Computed values

RbCu2Br3 in Cmcm, no. 63, neutral vacant Br site (VBr) (5-fold site), 24-atom cell by PBEsol => calculated energy separation between the highest filled and lowest empty states 0.000 eV
FeGa2Al6 in P-62m, no. 189 by SevenNet-l3i5 (machine-learned potential) => atomic volume 15.7 Å³/atom
Hf2Zr2S3Se5 in Pm, no. 6, Ti replacing Zr (TiZr) (next to 1 S and 5 Se), 1 in 4 by rVV10 => calculated widest DOS gap near the Fermi level EF 0.294 eV, calculated energy separation between the highest filled and lowest empty states 0.294 eV
GaInAs2 in Pmc2_1, no. 26 by HSE06 => atomic volume 25.6 Å³/atom
GaAl3As3Sb in P3m1, no. 156, neutral Al on the Sb site (AlSb), 32-atom cell, from the pure elements by r²SCAN (remark: doubtful) => E_f 2.05 eV
WV3SeTe7 in R3m, no. 160, neutral Se on the Te site (Se_Te) (site 7 of 7), 36-atom cell by r2SCAN+rVV10 => D(E) averaged from about 0.4 eV below to about 0.4 eV above EF 0.277 states/eV per atom, spin polarization around the Fermi energy 34.88 %, net spin magnetization integrated over the cell 9.026 μ_B, largest atomic spin magnetic moment 1.250 μ_B
Mo2Al in P-3m1, no. 164, (10-11) surface, 4.4 Å film by HSE12s (remark: doubtful: it includes the strain energy of another functional's geometry) => surface energy σ 2.61 J/m^2
CaIn2SnBi2 in Pmc2_1, no. 26 by PBEsol => lattice parameter a 4.675 Å, b-axis lattice constant 10.74 Å, cell length c 7.043 Å, ρ 7.574 g cm⁻³, avg. NN distance rNN 3.134 Å, minimum atomic pair distance r_min 3.023 Å
RbMg4Sb3 in P4/mmm, no. 123, neutral vacant Rb site (VRb), 32-atom cell, from the pure elements by r²SCAN => E_f 2.96 eV
CaCuAs in P31m, Co substituting for Cu, 1 in 9 by PET-OMat-S (machine-learned potential) => substitution energy 0.67 eV
Ta5AlSi2 in I4/mcm, no. 140, neutral Ta on the Al site (TaAl), 32-atom cell, from the pure elements by MS-PBEl (remark: doubtful: it includes the strain energy of another functional's geometry) => E_f 2.52 eV
Cu2HgSiS3Se in Cm, no. 8 by r2SCAN+D3(BJ) => electron effective mass m* 0.16 m₀
ZnAl2Se4 in I-42m, no. 121, (101) surface, 4.9 Å film by r²SCAN => calculated smallest valence-to-conduction band gap at the same k-point 2.178 eV [measured: bulk ZnAl2Se4 (I-4): band gap 3.68 eV (single crystal, 10 K, direct, from A exciton series limit, E||c, excitonic reflection spectra)]
PbCd3Se2Te2 in Cm, As substituting for Te (next to 4 Cd), 1 in 8 by DD-PBE0 => calculated energy separation between the highest filled and lowest empty states 0.000 eV
TiWN in I41md, (110) surface, 7.4 Å film by HSE06 => D(E) averaged from about 0.2 eV below to about 0.2 eV above EF 0.471 states/eV per atom
Fe4Co3Pd in I4/mmm, (100) surface, 9.6 Å film by HSE06 => net magnetization 2.33 μ_B/atom
Al3As2Sb in P6_3mc, no. 186, Sn replacing As (SnAs) (site 1 of 2), 1 in 16 by DSH (remark: doubtful: the k-mesh, or the interpolation on it, may be too coarse) => net spin magnetization integrated over the cell 0.000 μ_B, largest atomic spin magnetic moment 0.000 μ_B
Ta4IrCo in P4/mcc, no. 124, (101) surface, 9.8 Å film by LDA => vacuum work function 4.12 eV
SrZnOTe in P21, In substituting for Zn, 1 in 8 by MS0 (remark: doubtful: it includes the strain energy of another functional's geometry) => substitution energy 1.19 eV
Ba3Rh2BiO9 in P-3m1, no. 164, neutral C interstitial (C_i), 30-atom cell, from the pure elements by TM (remark: doubtful: it includes the strain energy of another functional's geometry) => E_f -0.17 eV
Pb3ZnSTe3 in Amm2, (010) surface, 11.8 Å film by PET-OMat-S (machine-learned potential) => surface energy σ 0.20 J/m^2
HgS in Pmn2_1, no. 31 by MVS => onset of the high-absorption region (α ≥ 10/μm) 2.684 eV, reflectance R at λ = 589 nm 24.25 %, 589 nm refractive index 2.934, extinction coefficient k at 589 nm 0.125, 193 nm refractive index 1.848, extinction coefficient k at 193 nm 1.598 [measured: HgS (cinnabar, P3121): refractive index 2.854 (at 589 nm)]
AgInGa2 in P4/mmm, Au substituting for Ag, 1 in 8 by LDA (remark: doubtful: it includes the strain energy of another functional's geometry) => substitution energy -0.39 eV
Rb6HgS4 in P6_3mc, no. 186 by r2SCAN+D3(BJ)-ATM => calculated widest DOS gap near the Fermi level EF 2.008 eV, calculated energy separation between the highest filled and lowest empty states 2.008 eV